DFT results

## HgSnPb2Te4 (P4/mmm)
PET-MAD-S 1.6 (machine-learned potential) results
remark: without LO-TO splitting
top optical phonon: 115 cm-1

## BiBPAs (R3m)
r2SCAN results
remark: doubtful
mean Fermi velocity: 5.514 10⁵ m/s